{"compound": "rhombohedral Al2Ti5N3 (aluminum titanium nitride)", "space_group": "R-3m, #166", "system": "neutral vacancy on the Al sublattice (V_Al), at the Al-rich extreme", "method": "r²SCAN", "formation energy [eV]": 3.40}
{"compound": "monoclinic Co6H5O12", "space_group": "P21/m, #11", "method": "r²SCAN", "G [GPa]": 108, "Young's modulus E [GPa]": 267}
{"compound": "α-ZnC2O4·2H2O", "method": "r²SCAN+rVV10", "G [GPa]": 17, "Young's modulus E [GPa]": 44}
{"compound": "K2CuV2O8", "space_group": "P21212", "method": "r²SCAN+U", "remark": "the magnetic order is undecided", "largest site-resolved magnetic moment [μB]": 0.91, "saturation magnetization [T]": 0.06, "energy by which FM order is favored over the best competing order [meV per magnetic atom]": -1}
{"compound": "WB", "space_group": "Pnma", "method": "r²SCAN", "heat of formation [eV/atom]": -0.34, "measured": "WB (α, tetragonal Bg α-MoB-type, I41/amd): formation enthalpy -63 kJ/mol (298 K)"}
{"compound": "orthorhombic HfO2 (hafnium oxide)", "space_group": "Pbca, #61", "system": "(111) face", "method": "r²SCAN", "surface energy σ [J/m2]": 1.37}
{"compound": "Ti4Re2OsPd", "space_group": "P4/mmm", "system": "(221) surface", "method": "r²SCAN", "surface energy σ [J/m2]": 2.93}
{"compound": "monoclinic Tl2Ce4O11 (thallium cerium oxide)", "space_group": "P21/c, #14", "method": "r²SCAN", "volumetric mass density [g/cm^3]": 7.93, "decomposition energy ΔEd (compound minus competing phases) [meV per atom]": 111, "E_coh per atom [eV/atom]": 5.76}
{"compound": "tetragonal ZrAu intermetallic", "space_group": "P4/mmm, #123", "method": "r²SCAN", "heat of formation [eV/atom]": -0.34}
{"compound": "tetragonal ZrGaAlSi (zirconium gallium aluminum silicide)", "space_group": "I-4m2, #119", "system": "(001) face", "method": "r²SCAN", "surface energy σ [J/m2]": 1.14}
{"compound": "rhombohedral PbGd15O24 (lead gadolinium oxide)", "space_group": "R-3, #148", "method": "r²SCAN, at 300 K", "m*_DOS,e [m_e]": 2.55, "hole density-of-states effective mass [m_e]": 4.69}
{"compound": "orthorhombic ordered K0.75Li0.25Si", "space_group": "Pnma, #62", "method": "HSE", "computed band gap Eg [eV]": 2.00}
{"compound": "hexagonal Ti3W10C13 (titanium tungsten carbide)", "space_group": "P-6, #174", "method": "r²SCAN", "volumetric mass density [g/cm^3]": 13.03, "decomposition energy ΔEd (compound minus competing phases) [meV per atom]": 256, "E_coh per atom [eV/atom]": 7.54, "total density of states (TDOS) at EF [per eV per atom]": 0.46}
{"compound": "tetragonal Y2NbVO8 (yttrium niobium vanadium oxide)", "space_group": "I-4, #82", "method": "r²SCAN", "computed minimum direct band gap [eV]": 3.31}
{"compound": "orthorhombic Hf4CuAu3 intermetallic", "space_group": "Pmm2, #25", "system": "(210) face", "method": "GGA-PBEsol", "work function Φ [eV]": 4.00}
{"compound": "tetragonal NaSr4SnSe4 (sodium strontium tin selenide)", "space_group": "I-4, #82", "method": "r²SCANh", "heat of formation [eV/atom]": -1.94}